Simulation summary

r²SCAN+D3(BJ) gives RuO4 (C2/c) a calculated smallest direct gap of 2.737 eV.